Computed values

With DFT-r2SCAN, we obtain for Ga2Al2N2AsP (P2) (+0.5% biaxial strain in the (001) plane) a largest P–ligand distance in the first coordination shell of 2.317 Å and an out-of-plane strain normal to (001) of -0.451 %.
Calculations on Li3PS2Se2 (Fmm2) (-3% uniaxial strain along [001]) with DFT-PBE yield a largest P–ligand distance in the first coordination shell of 2.229 Å and a mean lateral strain ε_lat of 0.632 %.
Calculations on MnP-type FeP (Pnma) (+1.5% isotropic strain within the (001) plane) with DFT-PBEsol yield a largest P–ligand distance in the first coordination shell of 2.611 Å and an out-of-plane strain normal to (001) of -0.988 %.
With DFT-PBE, we obtain for Al₄As₂GaP₃ (Imm2) (+2% isotropic strain within the (001) plane) a largest P–ligand distance in the first coordination shell of 2.423 Å and an out-of-plane strain normal to (001) of -1.909 %.
Calculations on AsGa₄PSb₂ (Pm) (+1.2% axial strain in the [100] direction) with DFT-PBE yield a largest P–ligand distance in the first coordination shell of 2.474 Å and a mean lateral strain ε_lat of -0.351 %.
Calculations on TaNbP2 (Pmm2) (-2% biaxial strain in the (001) plane) with DFT-PBEsol yield a largest P–ligand distance in the first coordination shell of 2.505 Å and an out-of-plane strain normal to (001) of 2.009 %.
With DFT-PBE, we obtain for Al₆AsP₂Sb₃ (Cm) (-0.8% axial strain in the [001] direction) a largest P–ligand distance in the first coordination shell of 2.482 Å and a mean lateral strain ε_lat of 0.197 %.
With DFT-PBEsol, we obtain for As₂In₄PSb (Pm) (+0.75% isotropic strain within the (001) plane) a largest P–ligand distance in the first coordination shell of 2.627 Å and an out-of-plane strain normal to (001) of -0.473 %.
Calculations on Al₃NP₂ (C222) (+1% axial strain in the [100] direction) with DFT-PBEsol yield a largest P–ligand distance in the first coordination shell of 2.364 Å and a mean lateral strain ε_lat of -0.332 %.
With DFT-PBEsol, we obtain for In5Al2PAs6 (Imm2) a largest P–ligand distance in the first coordination shell of 2.557 Å.
With DFT-PBEsol, we obtain for In4Ga2P3As3 (Cm) (-1.5% uniaxial strain along [001]) a largest P–ligand distance in the first coordination shell of 2.548 Å and a mean lateral strain ε_lat of 0.396 %.
Calculations on Na₄O₉P₂Ti (Cmme) with DFT-PBEsol yield a largest P–ligand distance in the first coordination shell of 1.577 Å.